DFT results

β-Si3N4(0001) with 6.0 NH2 and 6.0 NH per nm², surface N atom (bonded to 2 Si, and to Hf of the adsorbate; 1.4 Å below the adsorbate-free surface's top heavy atom) beside the adsorbed product of the step Hf-N-H* + TiCl4 → Hf-N-TiCl3* + HCl (earlier: HfCl4 binds at N-H and loses Cl as HCl, then NH3 replaces the grafted group's Cl with NH2, releasing HCl (three times)), coverage 0.67 per nm² by r²SCAN+rVV10 (remark: the product may have lower forms) -> interatomic distance between bonded N and Si atoms 1.70 Å, d(N–Hf_ads) 2.14 Å